Calculated properties

## AlGaN₂ (space group Pmc2₁)
DFT (PBE) results
mean atomic volume: 11.2 Å^3/atom

## S₅TaV (space group P2₁/m)
DFT (PBEsol) results
mean distance between the S site and its first-shell neighbors: 2.413 angstrom

## strontium bismuth tantalum oxide (SrBi₂Ta₂O₉) (space group I4/mmm), (001)-plane biaxial strain: -2%
r2SCAN meta-GGA results
electron band mass: 0.43 m0

## Ge7Si (space group Pmm2), -3% biaxial strain in the (100) plane
DFT-LDA results
frequency of the lowest Γ-point optical mode (negative values denote imaginary frequencies): 73.24 cm^-1

## L21 AlCo₂Fe
LAK results
net magnetic moment μ: 1.26 μB per atom
experimental value: saturation moment per atom = 1.3 μB (Heusler)

## N₅Nb₂TaZr₂ (space group Imm2), uniaxially strained by +2% along [100]
DFT (PBE) results
mean atomic volume: 11.4 Å^3/atom

## Al₂LaO₆Y (space group I4̄2m)
DFT (PBE) results
length of lattice vector a: 5.326 angstrom
lattice constant c: 7.615 angstrom
ρ_calc: 5.809 g/cc
mean distance to the closest neighbouring atom: 2.015 angstrom
shortest O–neighbor distance in the first coordination shell: 1.904 angstrom
longest O bond length in the first coordination shell: 1.926 angstrom

## HgSTeZn (space group Pmm2), strained +1.5% in shear between [100] and [001]
PET-OMat-S+D3(BJ) (machine-learned potential) results
frequency of the lowest Γ-point optical mode (negative values denote imaginary frequencies): 26.91 cm^-1

## In4SeS3 (space group P-3m1), +2% biaxial strain in the (0001) plane
HSE06@PBE results
calculated band gap: 1.04 eV

## Cl₃Cs₂Rb (space group I4/mmm)
SevenNet-l3i5 (machine-learned potential) results
mean atomic volume: 42.5 Å^3/atom

## Ba₃Mn₂N₆Sr₃ (space group P6̄), (0001)-plane biaxial strain: +1.5%
DFT (PBEsol) results
net magnetic moment μ: 0.15 μB per atom

## AgCo (space group Fdd2)
MACE-MPA-0 (machine-learned potential) results
ω_max(Γ) of the simulation cell: 217.3 cm^-1
ΔE relative to the P6̄m2 configuration: -26.69 meV per atom

## galena (lead monosulfide) (space group Fm3̄m), (001)-plane biaxial strain: +0.5%
PET-OMat-S (machine-learned potential) results
energy difference ΔE with respect to the unstrained lattice: 0.531 meV per atom
average in-plane stress (tensile positive): 0.622 GPa

## Mn2FeCo (space group P4/mmm)
TPSS results
net magnetic moment μ: 1.76 μB per atom

## divanadium nitride (V₂N) (space group P3̄1m), lattice fixed to that of Nb₂N
r2SCAN+rVV10 results
N(E) within ~0.2 eV of EF: 0.906 states/eV per atom

## GeHfO₈TiZr (space group I4̄)
RPBE results
E_form: -2.71 eV/atom